First-principles data

* NaScSn2Cl8 in #10: r2SCAN+rVV10 shifted to the HSE06 gap onset of direct absorption at 1 per μm 3.62 eV, calculated onset above band gap 0.11 eV, onset of direct absorption at 10 per μm 3.93 eV, direct absorption at 589 nm 0.00 per μm, efficiency of an ideal solar cell 0.5 μm thick by direct absorption 0.8 %
* SrCaCrF7 in #62: r2SCAN+U shifted to the HSE06 gap onset of direct absorption at 1 per μm 6.33 eV, calculated onset above band gap 0.39 eV, onset of direct absorption at 10 per μm 8.70 eV, direct absorption at 589 nm 0.00 per μm, efficiency of an ideal solar cell 0.5 μm thick by direct absorption 0.0 %
* Gd2MoO6 in I-42m: r2SCAN shifted to the HSE06 gap onset of direct absorption at 1 per μm 5.23 eV, calculated onset above band gap 0.29 eV, onset of direct absorption at 10 per μm 5.31 eV, direct absorption at 589 nm 0.00 per μm, efficiency of an ideal solar cell 0.5 μm thick by direct absorption 0.0 %
* Bi2GaAlO6 in #14: r2SCAN shifted to the HSE06 gap onset of direct absorption at 1 per μm 4.01 eV, calculated onset above band gap 0.28 eV, onset of direct absorption at 10 per μm 4.26 eV, direct absorption at 589 nm 0.00 per μm, efficiency of an ideal solar cell 0.5 μm thick by direct absorption 0.0 %
* AgZnIrF6 in #163: r2SCAN shifted to the HSE06 gap + spin-orbit coupling onset of direct absorption at 1 per μm 4.00 eV, calculated onset above band gap 0.75 eV, onset of direct absorption at 10 per μm 5.09 eV, direct absorption at 589 nm 0.00 per μm, efficiency of an ideal solar cell 0.5 μm thick by direct absorption 0.2 %
* Dy(HCO2)3 in #160: r2SCAN shifted to the HSE06 gap (remark: 4f levels left out) onset of direct absorption at 1 per μm 6.11 eV, calculated onset above band gap 0.24 eV, onset of direct absorption at 10 per μm 7.00 eV, direct absorption at 589 nm 0.00 per μm, efficiency of an ideal solar cell 0.5 μm thick by direct absorption 0.0 %
* Ra2PbThO6 in #148: r2SCAN shifted to the HSE06 gap onset of direct absorption at 1 per μm 4.30 eV, calculated onset above band gap 0.64 eV, onset of direct absorption at 10 per μm 4.41 eV, direct absorption at 589 nm 0.00 per μm, efficiency of an ideal solar cell 0.5 μm thick by direct absorption 0.0 %
* C4H7CdIN2OS2 in P21/c: r2SCAN+rVV10 shifted to the HSE06 gap onset of direct absorption at 1 per μm 4.60 eV, calculated onset above band gap 0.25 eV, onset of direct absorption at 10 per μm 4.78 eV, direct absorption at 589 nm 0.00 per μm, efficiency of an ideal solar cell 0.5 μm thick by direct absorption 0.0 %
* BiF3 in #63: r2SCAN shifted to the HSE06 gap onset of direct absorption at 1 per μm 6.47 eV, calculated onset above band gap 0.07 eV, onset of direct absorption at 10 per μm 6.83 eV, direct absorption at 589 nm 0.00 per μm, efficiency of an ideal solar cell 0.5 μm thick by direct absorption 0.0 %
* CuZn3W4O16 in #3: r2SCAN shifted to the HSE06 gap onset of direct absorption at 1 per μm 3.33 eV, calculated onset above band gap 0.20 eV, onset of direct absorption at 10 per μm 5.36 eV, direct absorption at 589 nm 0.00 per μm, efficiency of an ideal solar cell 0.5 μm thick by direct absorption 1.2 %
* C10H6Br4Cl2CuN2 in #15: r2SCAN+rVV10 shifted to the HSE06 gap onset of direct absorption at 1 per μm 2.95 eV, calculated onset above band gap 0.02 eV, onset of direct absorption at 10 per μm 4.06 eV, direct absorption at 589 nm 0.00 per μm, efficiency of an ideal solar cell 0.5 μm thick by direct absorption 4.1 %
* CsLiSeO3·2H2O in #8: r2SCAN shifted to the HSE06 gap onset of direct absorption at 1 per μm 6.28 eV, calculated onset above band gap 0.36 eV, onset of direct absorption at 10 per μm 6.40 eV, direct absorption at 589 nm 0.00 per μm, efficiency of an ideal solar cell 0.5 μm thick by direct absorption 0.0 %
* C16H11N3 in #2: r2SCAN+rVV10 shifted to the HSE06 gap onset of direct absorption at 1 per μm 3.94 eV, calculated onset above band gap 0.06 eV, onset of direct absorption at 10 per μm 4.01 eV, direct absorption at 589 nm 0.00 per μm, efficiency of an ideal solar cell 0.5 μm thick by direct absorption 0.1 %
* BiAl2BO6 in #15: r2SCAN shifted to the HSE06 gap onset of direct absorption at 1 per μm 5.10 eV, calculated onset above band gap 0.43 eV, onset of direct absorption at 10 per μm 5.30 eV, direct absorption at 589 nm 0.00 per μm, efficiency of an ideal solar cell 0.5 μm thick by direct absorption 0.0 %
* AmCm3V4O16 in #21: r2SCAN shifted to the HSE06 gap onset of direct absorption at 1 per μm 3.14 eV, calculated onset above band gap 0.04 eV, onset of direct absorption at 10 per μm 5.22 eV, direct absorption at 589 nm 0.00 per μm, efficiency of an ideal solar cell 0.5 μm thick by direct absorption 1.0 %
* TlCu(SeO4)(OH) in P21/m: r2SCAN shifted to the HSE06 gap onset of direct absorption at 1 per μm 4.07 eV, calculated onset above band gap 0.23 eV, onset of direct absorption at 10 per μm 4.43 eV, direct absorption at 589 nm 0.00 per μm, efficiency of an ideal solar cell 0.5 μm thick by direct absorption 0.0 %
* Rb5CuCl6 in #12: r2SCAN+rVV10 shifted to the HSE06 gap onset of direct absorption at 1 per μm 5.58 eV, calculated onset above band gap 1.40 eV, onset of direct absorption at 10 per μm 6.47 eV, direct absorption at 589 nm 0.00 per μm, efficiency of an ideal solar cell 0.5 μm thick by direct absorption 0.0 %
* Cs2TlRuOF5 in I4mm: r2SCAN shifted to the HSE06 gap onset of direct absorption at 1 per μm 3.76 eV, calculated onset above band gap 0.45 eV, onset of direct absorption at 10 per μm 5.75 eV, direct absorption at 589 nm 0.00 per μm, efficiency of an ideal solar cell 0.5 μm thick by direct absorption 0.4 %
* Ba3SrCa2Mo2O12 in P-4m2: r2SCAN shifted to the HSE06 gap onset of direct absorption at 1 per μm 3.85 eV, calculated onset above band gap 0.40 eV, onset of direct absorption at 10 per μm 4.03 eV, direct absorption at 589 nm 0.00 per μm, efficiency of an ideal solar cell 0.5 μm thick by direct absorption 0.4 %
* Ca10(AsO4)6(CO3) in #1: r2SCAN shifted to the HSE06 gap onset of direct absorption at 1 per μm 6.40 eV, calculated onset above band gap 0.72 eV, onset of direct absorption at 10 per μm 7.12 eV, direct absorption at 589 nm 0.00 per μm, efficiency of an ideal solar cell 0.5 μm thick by direct absorption 0.0 %
* Sm6WO12 in R-3: r2SCAN shifted to the HSE06 gap (remark: 4f levels left out) onset of direct absorption at 1 per μm 4.46 eV, calculated onset above band gap 0.06 eV, onset of direct absorption at 10 per μm 4.98 eV, direct absorption at 589 nm 0.00 per μm, efficiency of an ideal solar cell 0.5 μm thick by direct absorption 0.0 %
* Tl2Ca(SeO3)2 in C2/m: r2SCAN+rVV10 shifted to the HSE06 gap onset of direct absorption at 1 per μm 3.77 eV, calculated onset above band gap 0.45 eV, onset of direct absorption at 10 per μm 4.48 eV, direct absorption at 589 nm 0.00 per μm, efficiency of an ideal solar cell 0.5 μm thick by direct absorption 0.4 %
* C16H13BrO in P-1: r2SCAN+rVV10 shifted to the HSE06 gap onset of direct absorption at 1 per μm 3.31 eV, calculated onset above band gap 0.07 eV, onset of direct absorption at 10 per μm 3.39 eV, direct absorption at 589 nm 0.00 per μm, efficiency of an ideal solar cell 0.5 μm thick by direct absorption 2.1 %
* CsMo(SO4)2 in #147: r2SCAN+U shifted to the HSE06 gap onset of direct absorption at 1 per μm 4.77 eV, calculated onset above band gap 0.82 eV, onset of direct absorption at 10 per μm 6.19 eV, direct absorption at 589 nm 0.00 per μm, efficiency of an ideal solar cell 0.5 μm thick by direct absorption 0.0 %
* Sc2GeO5 in #15: r2SCAN shifted to the HSE06 gap onset of direct absorption at 1 per μm 6.19 eV, calculated onset above band gap 0.08 eV, onset of direct absorption at 10 per μm 6.48 eV, direct absorption at 589 nm 0.00 per μm, efficiency of an ideal solar cell 0.5 μm thick by direct absorption 0.0 %
* Li2HfBr6 in #162: r2SCAN+rVV10 shifted to the HSE06 gap onset of direct absorption at 1 per μm 4.45 eV, calculated onset above band gap 0.11 eV, onset of direct absorption at 10 per μm 4.61 eV, direct absorption at 589 nm 0.00 per μm, efficiency of an ideal solar cell 0.5 μm thick by direct absorption 0.0 %
* C3H6N6O in P21/c: r2SCAN+rVV10 shifted to the HSE06 gap onset of direct absorption at 1 per μm 4.45 eV, calculated onset above band gap 0.10 eV, onset of direct absorption at 10 per μm 4.86 eV, direct absorption at 589 nm 0.00 per μm, efficiency of an ideal solar cell 0.5 μm thick by direct absorption 0.0 %
* C18H18Cl2N2 in #14: r2SCAN+rVV10 shifted to the HSE06 gap onset of direct absorption at 1 per μm 3.54 eV, calculated onset above band gap 0.08 eV, onset of direct absorption at 10 per μm 3.56 eV, direct absorption at 589 nm 0.00 per μm, efficiency of an ideal solar cell 0.5 μm thick by direct absorption 1.1 %
* LaBi3O4Br4 in #38: r2SCAN shifted to the HSE06 gap + spin-orbit coupling onset of direct absorption at 1 per μm 3.04 eV, calculated onset above band gap 0.32 eV, onset of direct absorption at 10 per μm 3.63 eV, direct absorption at 589 nm 0.00 per μm, efficiency of an ideal solar cell 0.5 μm thick by direct absorption 4.4 %
* K2BaThS4 in #10: r2SCAN+rVV10 shifted to the HSE06 gap onset of direct absorption at 1 per μm 3.72 eV, calculated onset above band gap 0.54 eV, onset of direct absorption at 10 per μm 4.02 eV, direct absorption at 589 nm 0.00 per μm, efficiency of an ideal solar cell 0.5 μm thick by direct absorption 1.2 %
* Ba7Zr(BO3)6 in #148: r2SCAN shifted to the HSE06 gap onset of direct absorption at 1 per μm 5.85 eV, calculated onset above band gap 0.11 eV, onset of direct absorption at 10 per μm 6.01 eV, direct absorption at 589 nm 0.00 per μm, efficiency of an ideal solar cell 0.5 μm thick by direct absorption 0.0 %
* NaHg2AlF8 in #12: r2SCAN shifted to the HSE06 gap onset of direct absorption at 1 per μm 4.88 eV, calculated onset above band gap 0.73 eV, onset of direct absorption at 10 per μm 5.96 eV, direct absorption at 589 nm 0.00 per μm, efficiency of an ideal solar cell 0.5 μm thick by direct absorption 0.0 %